| formula | space group | case | method | remark | result |
|---|---|---|---|---|---|
| Hf2CN | P4/nmm, tetragonal | - | PBEsol | - | density of states within about 0.2 eV of the Fermi level 0.189 states/eV per atom |
| Ti5Ga2N3 | R-3m | - | LDA | doubtful: it includes the strain energy of another functional's geometry | formation energy -1.6 eV per atom |
| Ti2CuAl4 | R3m | - | EAM (force field) | - | shear modulus (Hill average) 25.58 GPa; Young's modulus (Hill average) 68.43 GPa; elastic constant C11 124.8 GPa; elastic constant C12 63.02 GPa; elastic constant C13 42.82 GPa; elastic constant C33 96.08 GPa |
| HfTaSe3Te | P3m1 | neutral Ta-on-Hf antisite, 24-atom cell, from the pure elements | r²SCAN | doubtful: it includes the strain energy of another functional's geometry | formation energy 2.0 eV |
| Cd2In2O5 | R3m, rhombohedral | neutral vacant indium site (Va_In) (5-fold site), calculated in a cell of 36 atoms | r²SCAN | - | mean outward shift of the defect site's first shell of neighbours 0.333 Å; largest shift of a host atom 1.244 Å |
| Be3ZnSeTe3 | Pmm2, orthorhombic | - | r²SCAN | - | formation energy -0.6 eV per atom |
| Zr5S2 | C2/c, monoclinic | (0 0 1)-oriented surface, 6.4 Å thick | BEEF-vdW | doubtful: it includes the strain energy of another functional's geometry | surface energy 1.6 J/m² |
| LiLa2FeO6 | R-3, rhombohedral | iron-site tungsten (W_Fe), substitution level 1/4 | r²SCAN | not the ground state | lattice constant a 5.483 Å; lattice constant c 13.24 Å; mean distance from the doped site to its 6 nearest neighbours 1.910 Å; change in volume per atom 2.497 % |
| HfSbSe4 | C2/m, monoclinic | - | optB88-vdW | - | volume 27 Å³ per atom |
| Co2Ni3Cu | P-3m1, trigonal | neutral vacant nickel site (Va_Ni), calculated in a cell of 36 atoms | r2SCAN+rVV10 | - | density of states within about 0.4 eV of the Fermi level 0.962 states/eV per atom; spin polarisation near the Fermi level -70.50 %; net spin moment of the cell 33.47 μB; largest spin moment on one atom 2.023 μB |
| palladium diselenide (PdSe2) | Pa-3, cubic | palladium-site hafnium (Hf_Pd), substitution level 1/8 | r2SCAN+SOC | - | substitution energy -1.7 eV |
| strontium stannate (SrSnO3) | Imma, orthorhombic | tin-site vanadium, substitution level 1/6 | HSE06 | - | calculated gap between filled and empty levels 2.959 eV; net spin moment of the cell 1 μB; largest spin moment on one atom 0.855 μB |